Simulation summary

formula; symmetry; functional; result
Ag5InF8; #82; r²SCAN; "Ag 4d orbital occupancy per atom 9.9; band center ε_4d − E_VBM of occupied Ag states -1.35 eV; In 5s orbital occupancy per atom 0.5; band center ε_5s − E_VBM of occupied In states -6.55 eV; In 5p orbital occupancy per atom 0.5; band center ε_5p − E_VBM of occupied In states -4.99 eV"
PaPuO4; #141; r²SCAN; "formation energy relative to the convex hull 0.0 meV per atom; E_coh per atom 7.36 eV per atom; ρ_calc 11.09 g/cm3; formation energy per atom including spin-orbit coupling -3.871 eV per atom"
Sc2P; Pnma; r²SCAN; E_form -1.13 eV per atom
Zr7Rh3; #186; r²SCAN; "CIE 1976 lightness 80; CIELAB red-green coordinate a* 0.00; CIE b* 5; C* (CIELAB color) 5"